Computed values

At the optB86b-vdW on r2SCAN geometries level, W on Ru's site in Ru (space group P63/mmc) (remark: not checked against measurements) shows a W defect formation energy (reference: elemental bulk W) of -0.28 eV. At the optB86b-vdW on r2SCAN geometries level, the point defect Pd_Cu in Cu-Al compound CuAl2 (space group I4/mcm, tetragonal) (remark: not checked against measurements) shows a defect formation energy of dissolved Pd, chemical potentials fixed by bulk Pd and bulk Cu of -1.12 eV. According to r2SCAN+rVV10 on r2SCAN geometries, an Li atom inserted into amorphous AlN (q = +1 e, Fermi level in mid-gap, arithmetic mean over the global-minimum sites of the cells) (remark: not checked against measurements; a learned potential made the glass) has a solution energy with respect to elemental bulk Li of -0.80 eV and an incorporation energy relative to an isolated Li atom of -2.42 eV. According to r2SCAN+rVV10 on r2SCAN geometries, an Li atom dissolved interstitially in amorphous SiBCN with 8% H content (q = +1 e, Fermi level in mid-gap, arithmetic mean over the global-minimum sites of the cells) (remark: not checked against measurements; the glass is a bond-switching model; the guest binds to a flaw of the glass in some cells; the glass settled further in some cells) has a solution energy with respect to elemental bulk Li of -1.48 eV and an incorporation energy relative to an isolated Li atom of -3.10 eV. At the RPBE on r2SCAN geometries level, the point defect Hf_Ni in Ni-Al compound NiAl (space group Pm-3m, cubic) (chemical-potential range limited by precipitation of the pure elements or by vacancies forming spontaneously, without other compounds as competing phases) (remark: not checked against measurements) shows a dissolution energy of Hf from bulk Hf (Ni-rich) of 2.58 eV and a dissolution energy of Hf from bulk Hf (Al-rich) of 1.54 eV. According to rev-vdW-DF2 on r2SCAN+rVV10 geometries, one N2 molecule in densified a-SiO2 (min.-energy site, 1 cell, d(center–nearest atom) = 2.83 Å in pristine glass, min. contact d(N···O) = 2.70 Å) (remark: not checked against measurements; the glass is a bond-switching model) has a gas insertion energy E_ins (w.r.t. the free gas, negative for binding) of 0.12 eV. At the r2SCAN+rVV10 level, one He atom in organosilicate glass (SiCOH) with one methyl group to three Si (modelled as Si30C10O55H30) (at one cell's lowest site, centred 2.98 Å from the nearest atom of the undisturbed glass, closest contact He to O 2.99 Å) (remark: not checked against measurements; the glass is a bond-switching model) shows a gas insertion energy E_ins (w.r.t. the free gas, negative for binding) of -0.04 eV and a vibrational zero-point contribution to the solution energy E_sol of 0.02 eV. According to HSE06 on r2SCAN geometries, an Cu atom inserted into amorphous GeO2 (q = -1 e, Fermi level in mid-gap, arithmetic mean over the global-minimum sites of the cells) (remark: not checked against measurements; a learned potential made the glass) has an incorporation energy relative to an isolated Cu atom of -0.07 eV. According to HSE06 on r2SCAN geometries, an Mo atom inserted into amorphous AlN (q = 0, ensemble mean over amorphous models, lowest-energy site in each) (remark: not checked against measurements; a learned potential made the glass) has an incorporation energy relative to an isolated Mo atom of -2.01 eV. According to optB86b-vdW on r2SCAN geometries, substitutional Cu on the B site in HfB2 (space group #191) (Δμi ≤ 0 and vacancy E_f ≥ 0 as the only bounds on the rich limits, no limits from other compounds) (remark: not checked against measurements; may not be converged with the cell's size) has a dissolution energy of Cu from bulk Cu (Hf-rich) of 0.95 eV and a dissolution energy of Cu from bulk Cu (B-rich) of 2.51 eV. According to r2SCAN+rVV10 on r2SCAN geometries, an extra Ru atom in amorphous HfSiO4 (charge +2, Fermi level at mid-gap, mean over cells' lowest sites) (remark: not checked against measurements; a learned potential made the glass) has a solution energy with respect to elemental bulk Ru of 3.08 eV and an incorporation energy relative to an isolated Ru atom of -3.59 eV. According to r²SCAN, an In atom dissolved interstitially in amorphous SiBCN with 8% H content (q = +3 e, Fermi level in mid-gap, arithmetic mean over the global-minimum sites of the cells) (remark: not checked against measurements; the glass is a bond-switching model; the guest binds to a flaw of the glass in some cells; the glass settled further in some cells) has a solution energy with respect to elemental bulk In of 2.51 eV and an incorporation energy relative to an isolated In atom of 0.11 eV.